DFT results

AuSn4 (1 1 0) (space group Ccce, #68), 8.5 Å film by LDA => surface energy 0.60 J/m²
hafnium nitride (HfN) (space group P63/mmc, #194), (10-10)-oriented surface, 5.5 Å film by PET-OMat-S (machine-learned potential) => surface energy 1.46 J/m²